compound	space group	system	functional	remark	result
monoclinic ZrO2	P21/c	Hg on Zr's site, net spin 0 μB at charge 0 and 1 μB at charge -1, in a metastable form at charge 0	HSE06	a lower electronic state was found; one charge is never the lowest (negative U); such energies were too low in their lab check	vertical emission energy for radiative capture of an electron by the defect in charge state 0 3.18 eV
beta-Si₃N₄	-	titanium at an interstitial site, total magnetic moment 1 μB for q = -1 and 0 μB for q = -2	DD-r²SCAN	one charge is never the lowest (negative U); a lower electronic state was found; such values missed their lab check	vertical emission energy for radiative capture of an electron by the defect in charge state -1 0.42 eV; vertical defect-to-conduction-band transition energy, initial charge -2 2.80 eV; classical (Franck-Condon) emission energy for radiative hole capture at charge -2 4.15 eV; E_abs for hole photoemission to the valence band from q = -1 (vertical) 6.53 eV
monoclinic HfO2	P21/c	interstitial N, net spin 1 μB at charge -2 and 0 μB at charge -3	r²SCAN	one charge is never the lowest (negative U); the same atoms are lower as another defect; such energies were too low in their lab check	vertical emission energy for radiative capture of an electron by the defect in charge state -2 0.51 eV; vertical defect-to-conduction-band transition energy, initial charge -3 3.82 eV
bixbyite In₂O₃	-	copper substitutional on indium, In sublattice position coordinated by 6 O atoms, mean separation 2.18 Å, total spin magnetization 2 μB (charge state 0), 1 μB (charge state -1), metastable state of the -1 defect	HSE06	the host also self-traps holes; such energies were too low in their lab check	classical (Franck-Condon) emission energy for radiative hole capture at charge -1 0.82 eV
HfSiO4	I41/amd	vacancy of Si, net spin 1 μB at charge -3 and 0 μB at charge -4, in a metastable form at charge -4	r²SCAN	one charge is never the lowest (negative U); such energies were too low in their lab check	vertical emission energy for radiative capture of an electron by the defect in charge state -3 2.25 eV; vertical defect-to-conduction-band transition energy, initial charge -4 4.75 eV; classical (Franck-Condon) emission energy for radiative hole capture at charge -4 1.24 eV; E_abs for hole photoemission to the valence band from q = -3 (vertical) 3.75 eV
α-quartz SiO₂	P3₂21	silicon–oxygen divacancy (V_Si–V_O), net magnetization 0 μB (q = +2), 1 μB (q = +1), metastable geometry for q = +1	r²SCAN	one charge is never the lowest (negative U); an unsure charge correction; such energies were too low in their lab check	vertical emission energy for radiative capture of an electron by the defect in charge state +2 1.47 eV; vertical defect-to-conduction-band transition energy, initial charge +1 5.85 eV; classical (Franck-Condon) emission energy for radiative hole capture at charge +1 0.75 eV; E_abs for hole photoemission to the valence band from q = +2 (vertical) 5.14 eV
Si	-	oxygen-carbon pair (Oᵢ–Cᵢ), total magnetic moment 1 μB for q = +1 and 0 μB for q = 0	HISS	such values missed their lab check	vertical emission energy for radiative capture of an electron by the defect in charge state +1 0.71 eV; vertical defect-to-conduction-band transition energy, initial charge 0 0.98 eV; classical (Franck-Condon) emission energy for radiative hole capture at charge 0 0.44 eV; E_abs for hole photoemission to the valence band from q = +1 (vertical) 0.71 eV
GaN	-	hydrogen-vacancy pair (Hᵢ–V_Ga), total magnetic moment 1 μB for q = -1 and 0 μB for q = -2	r²SCAN	such energies were too low in their lab check	vertical emission energy for radiative capture of an electron by the defect in charge state -1 0.60 eV; vertical defect-to-conduction-band transition energy, initial charge -2 1.44 eV; classical (Franck-Condon) emission energy for radiative hole capture at charge -2 0.93 eV; E_abs for hole photoemission to the valence band from q = -1 (vertical) 1.77 eV
C	Fd-3m	Ni on C's site, net spin 0 μB at charge +2 and 1 μB at charge +1	HSE06	such energies were too low in their lab check	vertical emission energy for radiative capture of an electron by the defect in charge state +2 4.82 eV; E_abs for hole photoemission to the valence band from q = +2 (vertical) 0.48 eV
diamond-cubic Ge	Fd-3m	Rh on Ge's site, net spin 1 μB at charge 0 and 0 μB at charge -1	HSE06	such energies were too low in their lab check	vertical emission energy for radiative capture of an electron by the defect in charge state 0 0.18 eV; vertical defect-to-conduction-band transition energy, initial charge -1 0.54 eV; classical (Franck-Condon) emission energy for radiative hole capture at charge -1 0.25 eV; E_abs for hole photoemission to the valence band from q = 0 (vertical) 0.62 eV
AlN	-	ruthenium substitutional on aluminum, total magnetic moment 0 μB for q = +1 and 1 μB for q = 0	HSE06	such energies were too low in their lab check	vertical emission energy for radiative capture of an electron by the defect in charge state +1 2.04 eV; vertical defect-to-conduction-band transition energy, initial charge 0 3.60 eV; classical (Franck-Condon) emission energy for radiative hole capture at charge 0 2.00 eV; E_abs for hole photoemission to the valence band from q = +1 (vertical) 3.55 eV
4H-SiC	P63mc	Be on C's site, on the quasi-cubic site of C, net spin 2 μB at charge +2 and 3 μB at charge +1, in a metastable form at charge +2	HSE06	it has rearranged away from the named sites; one charge is never the lowest (negative U); such energies were too low in their lab check	vertical emission energy for radiative capture of an electron by the defect in charge state +2 1.10 eV; E_abs for hole photoemission to the valence band from q = +2 (vertical) 2.04 eV
MgO	-	phosphorus substitutional on oxygen, total magnetic moment 1 μB for q = +4 and 0 μB for q = +3	r²SCAN	it has rearranged away from the named sites; one charge is never the lowest (negative U); an unsure charge correction; such energies were too low in their lab check	vertical emission energy for radiative capture of an electron by the defect in charge state +4 3.93 eV; E_abs for hole photoemission to the valence band from q = +4 (vertical) 1.76 eV
InGaZnO₄	P2/m	vacancy-aluminum pair (V_O–Al_Zn), cation-ordered structure, O site coordinated by 2 Ga + 2 Zn, average distance 2.03 Å, total magnetic moment 1 μB for q = +2 and 0 μB for q = +1, metastable configuration for q = +2	HISS	one charge is never the lowest (negative U); the pair isn't bound at some charges; such values missed their lab check	vertical emission energy for radiative capture of an electron by the defect in charge state +2 0.45 eV; vertical defect-to-conduction-band transition energy, initial charge +1 3.24 eV; classical (Franck-Condon) emission energy for radiative hole capture at charge +1 0.80 eV; E_abs for hole photoemission to the valence band from q = +2 (vertical) 3.59 eV
beta-Ga₂O₃	C2/m	gallium vacancy, Ga sublattice position coordinated by 4 O atoms, mean separation 1.84 Å, total spin magnetization 3 μB (charge state +2), 2 μB (charge state +1)	HISS	the same atoms are lower as another defect; the spin is unsure; such values missed their lab check	vertical emission energy for radiative capture of an electron by the defect in charge state +2 2.79 eV